Task: estimate the HISS+SOC result for the (100) surface of ZrPd2Cu (Pmmn, #59) (9.1 Å thin film).
Answer: work function 4.29 eV

Q: What does EV93 give for the point defect Al_Mo in scheelite-type CaMoO4 (12.5% Al doping)?
A: The net spin moment of the cell is 2.973 μB and the largest spin moment on one atom is 0.543 μB.

Q: What does PBEsol give for the point defect Fe_V in MgVO3 (Cmcm, #63) (1 out of 8)?
A: The substitution energy is 3.73 eV.

Task: estimate the r2SCAN+rVV10 result for Ru2CoNi2Al5 (P4mm, #99) (remark: doubtful: it includes the strain energy of another functional's geometry).
Answer: formation energy -0.67 eV per atom

Task: estimate the r2SCAN+rVV10 result for the point defect Te_Se (next to 1 Ti and 2 W) in W2TiMoSe8 (Pmm2, #25) (1 out of 16).
Answer: lattice constant a 3.347 Å, lattice constant b 13.10 Å, lattice constant c 5.842 Å, mean distance from the doped site to its 3 nearest neighbours 2.742 Å and change in volume per atom 1.827 %

Q: What does PBEsol give for the (010) surface of RbVO3 (Pbcm, #57) (11.3 Å thin film)?
A: The electron affinity is 3.33 eV.

Q: What does HSE06 give for the point defect Tl_Al in V-phase Sc2AlSi2 (1 out of 6)?
A: The substitution energy is 1.46 eV.

Q: What does HSE06 give for the (101) surface of Ru3ZnSi2 (P4/mmm) (11.1 Å film) (remark: doubtful)?
A: The density of states within about 0.2 eV of the Fermi level is 0.262 states/eV per atom.

Q: What does HISS give for the (110) surface of NbRhAu (I4mm, #107) (4.7 Å thin film)?
A: The density of states within about 0.2 eV of the Fermi level is 0.508 states/eV per atom.

Q: What does HISS give for Ta3W2Mo3 (R-3m, #166)?
A: The density of states within about 0.4 eV of the Fermi level is 0.485 states/eV per atom.

Q: What does PET-OMAD-S (machine-learned potential) give for Sc6Se2TeS3 (C2, #5)?
A: The formation energy is -1.76 eV per atom.

Q: What does BEEF-vdW give for FeNi3P2 (C2/c)?
A: The calculated band gap is 0.00 eV.

Q: What does r2SCAN+rVV10 give for the neutral point defect V_Cu (site 1 of 4) in Cu9ZnGa2 (P4/mmm, #123) (periodic cell with 48 atoms)?
A: The density of states within about 0.4 eV of the Fermi level is 0.276 states/eV per atom.

Task: estimate the HSE06 result for the neutral point defect Hg_S (next to 4 Zn) in ordered Hg0.2Zn0.8S (I-4, #82) (30-atom supercell, elemental reference states) (remark: doubtful: it includes the strain energy of another functional's geometry).
Answer: formation energy 5.45 eV

Q: What does r2SCAN give for the point defect Cr_Sn in Cd2SnSe4 (I-4, #82) (1 out of 5)?
A: The net spin moment of the cell is 2 μB and the largest spin moment on one atom is 2.233 μB.

Task: estimate the LAK result for La2SbTe3 (P4/nmm, #129) (remark: doubtful).
Answer: density of states within about 0.4 eV of the Fermi level 0.198 states/eV per atom

Task: estimate the r2SCAN result for the (11-20) surface of ZrNb3Al2C2 (P3m1, #156) (4.7 Å thin film).
Answer: mean distance to the nearest neighbour 2.272 Å, distance between the film's outermost nuclei 3.338 Å and shortest distance between two atoms 2.038 Å

Task: estimate the MS-B86bl result for the (110) surface of Ti2FeIn (P4/mmm, #123) (4.1 Å thin film) (remark: doubtful: it includes the strain energy of another functional's geometry).
Answer: surface energy 1.60 J/m²

Task: estimate the HSE06 result for Zr2TiIr2RhIn3 (Amm2, #38).
Answer: volume 18.0 Å³ per atom

Task: estimate the PBEsol result for the (110) surface of PtPdZn4 (C2/m, #12) (13.4 Å thin film).
Answer: density of states within about 0.2 eV of the Fermi level 0.323 states/eV per atom

Task: estimate the PET-OMAD-S (machine-learned potential) result for a neutral Si vacancy (next to 2 Ge and 2 Si) in Ge5Si3 (P-4m2) (32-atom cell, Ge-rich).
Answer: formation energy 2.67 eV

Task: estimate the PBEsol result for the (010) surface of Fe2HfSi2 (Pbcm, #57) (13.9 Å thin film) (remark: doubtful).
Answer: work function 4.24 eV

Q: What does r2SCAN give for ordered Hf1.5Ti0.5N2Se (Cm, #8)?
A: The mean distance from Ti to its 4 nearest neighbours is 2.011 Å and the mean distance from Hf to its 4 nearest neighbours is 2.140 Å.

Task: estimate the r2SCAN+SOC result for VPd9Zn2 (P4/mmm).
Answer: density of states within about 0.4 eV of the Fermi level 0.836 states/eV per atom

Q: What does PBEsol give for a neutral H vacancy (10-fold site) in a sheet of LuH2Br (32-atom cell) (remark: doubtful: the moment doesn't fit the electron count, so bands are partly filled on this k-mesh)?
A: The net spin moment of the cell is 0.778 μB and the largest spin moment on one atom is 0.033 μB.

Q: What does r2SCAN+rVV10 give for the neutral point defect Ni_In in ordered TiPdNiIn0.5Al0.5 (P-4m2, #115) (32-atom supercell, elemental reference states)?
A: The formation energy is 0.87 eV.

Task: estimate the r2SCAN result for the (11-20) surface of Ti4InSnC2 (P-6m2, #187) (4.7 Å thin film).
Answer: surface energy 2.20 J/m²

Task: estimate the PBEsol result for ordered Hf4.5Ti0.5N2 (P-1, #2) (small pair separation).
Answer: density of states within about 0.4 eV of the Fermi level 0.588 states/eV per atom and interaction energy of the pair (negative for attraction) -0.034 eV

Q: What does BEEF-vdW give for the (110) surface of β-NaBH4 (P42/nmc, #137) (9.0 Å thin film)?
A: The electron affinity is 1.59 eV.

Task: estimate the r2SCAN result for the (100) surface of ordered In0.6Al0.4Sb (I-4m2, #119) (4.5 Å thin film).
Answer: surface energy 0.43 J/m²

Q: What does r2SCAN give for the (001) surface of IrGe4 (Ccce) (8.5 Å film)?
A: The surface energy is 1.12 J/m².

Q: What does r2SCAN give for the neutral point defect Rh_i in ZrRhAs (F-43m, #216) (periodic cell with 24 atoms)?
A: The net spin moment of the cell is 1 μB and the largest spin moment on one atom is 0.523 μB.